We ran LAK on r²SCAN geometries on an O atom (bonded to 2 In, 1 Ga and 1 Zn; 3.55 Å from the defect) at interstitial H (charge -1; as a hydroxyl; nearest metals Ga at 2.4 Å, Zn at 2.6 Å, Ga at 2.6 Å, In at 2.7 Å and In at 2.9 Å) in a-InGaZnO4 (cooling rate 3 K/ps) (remark: such values missed their lab check; a learned potential made the glass; metals trap two of the electrons, and in HSE06 such forms are almost never as stable as charge +1; includes a lasting rearrangement of the glass) and found that its ¹⁷O C_Q is -1.46 MHz.